{"compound": "In-Ga-O in the amorphous phase (In:Ga at. ratio 1:5)", "system": "O atom (bonded to 3 Ga at 1.85 to 1.98 Å), undefected host, quenched structure no. 7", "method": "r2SCAN with semicore states", "remark": "such values missed their lab check; a learned potential made the glass", "¹⁷O NMR quadrupolar coupling parameter C_Q [MHz]": 5.35}
{"compound": "amorphous 1:4:1 indium-gallium-zinc oxide", "system": "O atom (bonded to 3 Ga; 2.85 Å from the defect) at interstitial H (charge -1; as H on metal; nearest metals Ga at 1.6 Å, Ga at 2.1 Å, In at 3.1 Å, Ga at 3.3 Å and Ga at 3.4 Å)", "method": "r²SCAN", "remark": "such values missed their lab check; a learned potential made the glass; usually not the lowest form at this charge; includes a lasting rearrangement of the glass", "¹⁷O NMR quadrupolar coupling parameter C_Q [MHz]": 5.34, "electric-field-gradient (EFG) asymmetry η": 0.36}
{"compound": "Ga-Zn-O in the amorphous phase (Ga:Zn at. ratio 1:5)", "system": "O atom (bonded to 1 Ga and 3 Zn at 1.93 to 2.07 Å), undefected host, quenched structure no. 3", "method": "r2SCAN with semicore states", "remark": "such values missed their lab check; a learned potential made the glass", "¹⁷O NMR quadrupolar coupling parameter C_Q [MHz]": -2.48}
{"compound": "amorphous In-Ga-Zn oxide (In:Ga:Zn = 4:1:1)", "system": "O atom (bonded to 1 In, 1 Ga and 1 Zn; 3.87 Å from the defect) at interstitial H (charge -1; as a hydroxyl; nearest metals In at 2.4 Å, Ga at 2.5 Å, In at 2.5 Å, In at 2.6 Å and Zn at 2.7 Å)", "method": "HSE06 on r2SCAN geometries", "remark": "such values missed their lab check; a learned potential made the glass; it may ionize in a larger cell; metals trap two of the electrons, and in HSE06 such forms are almost never as stable as charge +1; includes a lasting rearrangement of the glass; the sign means little, as η is near 1", "¹⁷O NMR quadrupolar coupling parameter C_Q [MHz]": 3.79}
{"compound": "amorphous 1:2:1 indium-gallium-zinc oxide", "system": "O atom (bonded to 1 In, 2 Ga and 1 Zn; 2.75 Å from the defect) at an O vacancy (charge 0; the missing O was bonded to 1 In and 2 Ga; nearest metals Ga at 1.4 Å, Ga at 1.5 Å, In at 3.3 Å, In at 3.4 Å and Ga at 3.5 Å)", "method": "HSE06 on r2SCAN geometries", "remark": "such values missed their lab check; a learned potential made the glass; includes a lasting rearrangement of the glass", "¹⁷O NMR quadrupolar coupling parameter C_Q [MHz]": 3.20}
{"compound": "In-Ga-O in the amorphous phase (In:Ga at. ratio 1:1)", "system": "O atom (bonded to 3 In and 1 Ga at 1.88 to 2.56 Å), undefected host, quenched structure no. 7", "method": "r2SCAN with semicore states", "remark": "such values missed their lab check; a learned potential made the glass", "¹⁷O NMR quadrupolar coupling parameter C_Q [MHz]": 3.71}
{"compound": "amorphous In-Ga-Zn oxide (In:Ga:Zn = 2:1:2)", "system": "O atom (bonded to 1 In, 1 Ga and 2 Zn; 3.80 Å from the defect) at interstitial H (charge +1; as a hydroxyl; nearest metals Zn at 2.5 Å, Zn at 2.5 Å, Ga at 2.5 Å, In at 2.7 Å and In at 3.2 Å)", "method": "r²SCAN", "remark": "such values missed their lab check; a learned potential made the glass", "¹⁷O NMR quadrupolar coupling parameter C_Q [MHz]": -2.86, "electric-field-gradient (EFG) asymmetry η": 0.15}
{"compound": "amorphous 3:2:1 indium-gallium-zinc oxide", "system": "O atom (bonded to 3 In and 1 Ga; to 3 In without the defect; 3.51 Å from the defect) at an O vacancy (charge 0; the missing O was bonded to 1 In, 1 Ga and 2 Zn; nearest metals Ga at 1.7 Å, Zn at 2.0 Å, In at 2.4 Å, Zn at 2.5 Å and Ga at 3.2 Å)", "method": "LAK on r2SCAN geometries", "remark": "such values missed their lab check; a learned potential made the glass", "¹⁷O NMR quadrupolar coupling parameter C_Q [MHz]": -1.93}
{"compound": "Ga-Zn-O in the amorphous phase (Ga:Zn at. ratio 2:1)", "system": "O atom (bonded to 2 Ga and 1 Zn at 1.84 to 2.01 Å), undefected host, quenched structure no. 5", "method": "LAK on r2SCAN geometries", "remark": "such values missed their lab check; a learned potential made the glass", "¹⁷O NMR quadrupolar coupling parameter C_Q [MHz]": 5.71}
{"compound": "In-Ga-O in the amorphous phase (In:Ga at. ratio 1:2)", "system": "O atom (bonded to 1 In and 2 Ga; 3.34 Å from the defect) at an O vacancy (charge 0; the missing O was bonded to 3 Ga; nearest metals Ga at 1.5 Å, Ga at 1.6 Å, Ga at 2.6 Å, In at 3.1 Å and Ga at 3.4 Å)", "method": "HSE06 on r2SCAN geometries", "remark": "such values missed their lab check; a learned potential made the glass", "¹⁷O NMR quadrupolar coupling parameter C_Q [MHz]": 5.65}
{"compound": "amorphous 3:1:2 indium-gallium-zinc oxide", "system": "O atom (bonded to 2 In, 1 Ga and 1 Zn; 2.68 Å from the defect) at an O vacancy (charge 0; the missing O was bonded to 3 In and 1 Ga; nearest metals In at 1.5 Å, Ga at 1.8 Å, In at 2.3 Å, In at 2.4 Å and Zn at 3.0 Å)", "method": "HSE06 on r2SCAN geometries", "remark": "such values missed their lab check; a learned potential made the glass; it may ionize in a larger cell", "¹⁷O NMR quadrupolar coupling parameter C_Q [MHz]": -4.36}
{"compound": "amorphous In-Ga-Zn oxide (In:Ga:Zn = 2:3:1)", "system": "O atom (bonded to 1 In and 2 Ga; 2.52 Å from the defect) at interstitial H (charge +1; as a hydroxyl; nearest metals Ga at 2.6 Å, Ga at 2.6 Å, In at 2.7 Å, Zn at 2.8 Å and Ga at 2.8 Å)", "method": "r²SCAN", "remark": "such values missed their lab check; a learned potential made the glass; includes a lasting rearrangement of the glass", "¹⁷O NMR quadrupolar coupling parameter C_Q [MHz]": 3.64, "electric-field-gradient (EFG) asymmetry η": 0.70}
{"compound": "In-Zn-O in the amorphous phase (In:Zn at. ratio 1:5)", "system": "O atom (bonded to 1 In and 3 Zn; 3.52 Å from the defect) at an O vacancy holding one H (charge -1; as H on metal; the missing O was bonded to 1 In and 3 Zn; nearest metals Zn at 1.9 Å, Zn at 2.0 Å, Zn at 2.1 Å, In at 2.6 Å and Zn at 3.1 Å)", "method": "LAK on r2SCAN geometries", "remark": "such values missed their lab check; a learned potential made the glass; metals trap two of the electrons, and in HSE06 such forms are almost never as stable as charge +1", "¹⁷O NMR quadrupolar coupling parameter C_Q [MHz]": -3.02}
{"compound": "In-Zn-O in the amorphous phase (In:Zn at. ratio 5:1)", "system": "O atom (bonded to 3 In; 3.16 Å from the defect) at an O vacancy (charge +2; the missing O was bonded to 3 In; nearest metals In at 2.3 Å, In at 2.5 Å, In at 3.0 Å, In at 3.6 Å and In at 3.7 Å)", "method": "HSE06 on r2SCAN geometries", "remark": "such values missed their lab check; a learned potential made the glass; includes a lasting rearrangement of the glass", "¹⁷O NMR quadrupolar coupling parameter C_Q [MHz]": 5.48}
{"compound": "amorphous 3:1:1 indium-gallium-zinc oxide", "system": "O atom (bonded to 1 In, 1 Ga and 1 Zn; 3.61 Å from the defect) at an O vacancy holding two H (charge 0; as two H on metals; the missing O was bonded to 2 In and 1 Ga; nearest metals In at 1.8 Å, Ga at 2.0 Å, In at 2.9 Å, Zn at 3.1 Å and In at 3.3 Å)", "method": "LAK on r2SCAN geometries", "remark": "such values missed their lab check; a learned potential made the glass; includes a lasting rearrangement of the glass", "¹⁷O NMR quadrupolar coupling parameter C_Q [MHz]": 4.89}
{"compound": "amorphous In-Zn oxide (In:Zn = 1:2)", "system": "O atom (bonded to 1 In and 3 Zn; to 1 In and 4 Zn without the defect; 3.58 Å from the defect) at an O vacancy (charge +2; the missing O was bonded to 4 Zn; nearest metals Zn at 2.0 Å, Zn at 2.4 Å, Zn at 2.8 Å, Zn at 2.8 Å and Zn at 3.1 Å)", "method": "HSE06 on r2SCAN geometries", "remark": "such values missed their lab check; a learned potential made the glass; includes a lasting rearrangement of the glass", "¹⁷O NMR quadrupolar coupling parameter C_Q [MHz]": 3.17}
{"compound": "Ga-Zn-O in the amorphous phase (Ga:Zn at. ratio 1:1)", "system": "O atom (bonded to 2 Ga and 1 Zn; 3.10 Å from the defect) (the lower in coupling of 2 such) at an O vacancy (charge 0; the missing O was bonded to 1 Ga and 3 Zn; nearest metals Zn at 1.4 Å, Zn at 1.8 Å, Zn at 2.1 Å, Ga at 2.2 Å and Ga at 3.5 Å)", "method": "LAK on r2SCAN geometries", "remark": "such values missed their lab check; a learned potential made the glass; the sign means little, as η is near 1", "¹⁷O NMR quadrupolar coupling parameter C_Q [MHz]": 4.97}
{"compound": "amorphous 5:1:6 indium-gallium-zinc oxide", "system": "O atom (bonded to 2 In and 1 Ga; 1.80 Å from the defect) at interstitial H (charge +1; as a hydroxyl; nearest metals Ga at 2.4 Å, In at 2.6 Å, Zn at 2.9 Å, In at 3.1 Å and In at 3.2 Å)", "method": "HSE06 on r2SCAN geometries", "remark": "such values missed their lab check; a learned potential made the glass", "¹⁷O NMR quadrupolar coupling parameter C_Q [MHz]": 4.25}
{"compound": "amorphous In-Zn oxide (In:Zn = 1:3)", "system": "O atom (bonded to 4 Zn at 1.94 to 2.05 Å), defect-free, quenched sample 5", "method": "r2SCAN with semicore states", "remark": "such values missed their lab check; a learned potential made the glass; the sign means little, as η is near 1", "¹⁷O NMR quadrupolar coupling parameter C_Q [MHz]": -2.31}
{"compound": "amorphous 1:3:6 indium-gallium-zinc oxide", "system": "O atom (bonded to 2 Ga and 1 Zn; 3.78 Å from the defect) at interstitial H (charge +1; as a hydroxyl; nearest metals Ga at 2.4 Å, Ga at 2.5 Å, Zn at 2.8 Å, In at 3.4 Å and Zn at 3.5 Å)", "method": "LAK on r2SCAN geometries", "remark": "such values missed their lab check; a learned potential made the glass", "¹⁷O NMR quadrupolar coupling parameter C_Q [MHz]": 5.09}
{"compound": "Ga-Zn-O in the amorphous phase (Ga:Zn at. ratio 5:1)", "system": "O atom (bonded to 3 Ga; 3.59 Å from the defect) at an O vacancy holding two H (charge 0; as two H on metals; the missing O was bonded to 3 Ga; nearest metals Ga at 1.7 Å, Ga at 1.9 Å, Ga at 2.0 Å, Ga at 3.2 Å and Zn at 3.2 Å)", "method": "r²SCAN", "remark": "such values missed their lab check; a learned potential made the glass; includes a lasting rearrangement of the glass", "¹⁷O NMR quadrupolar coupling parameter C_Q [MHz]": 5.48, "electric-field-gradient (EFG) asymmetry η": 0.27}
{"compound": "amorphous 1:3:2 indium-gallium-zinc oxide", "system": "O atom (bonded to 1 In and 3 Ga; 3.13 Å from the defect) at interstitial H (charge +1; as a hydroxyl; nearest metals Ga at 2.4 Å, Ga at 2.5 Å, Ga at 2.5 Å, Zn at 2.6 Å and In at 3.1 Å)", "method": "HSE06 on r2SCAN geometries", "remark": "such values missed their lab check; a learned potential made the glass; the sign means little, as η is near 1", "¹⁷O NMR quadrupolar coupling parameter C_Q [MHz]": -2.12}
{"compound": "amorphous 5:1:3 indium-gallium-zinc oxide", "system": "O atom (bonded to 1 In, 1 Ga and 1 Zn at 1.84 to 2.11 Å), undefected host, quenched structure no. 5", "method": "r2SCAN with semicore states", "remark": "such values missed their lab check; a learned potential made the glass", "¹⁷O NMR quadrupolar coupling parameter C_Q [MHz]": 5.45}
{"compound": "amorphous In-Ga-Zn oxide (In:Ga:Zn = 1:1:4)", "system": "O atom (bonded to 1 Ga and 3 Zn; 2.78 Å from the defect) at interstitial H (charge -1; as a hydroxyl; nearest metals Zn at 2.5 Å, Zn at 2.7 Å, Zn at 2.8 Å, Zn at 2.8 Å and Ga at 3.0 Å)", "method": "HSE06 on r2SCAN geometries", "remark": "such values missed their lab check; a learned potential made the glass; metals trap two of the electrons, and in HSE06 such forms are almost never as stable as charge +1", "¹⁷O NMR quadrupolar coupling parameter C_Q [MHz]": 3.55}